With r2SCAN+rVV10, we obtain for a single Cu adatom on monolayer h-BN a shortest distance to an N atom at the most stable adsorption site of 2.10 Å, a perpendicular height over the clean surface's highest atom, in the most favorable site of 2.17 Å, a Bader charge at the lowest-energy site of 0.01 e and an abs(m<sub>s</sub>) of the adatom from Hirshfeld partitioning, lowest-energy adsorption site of 0.82 μ_B.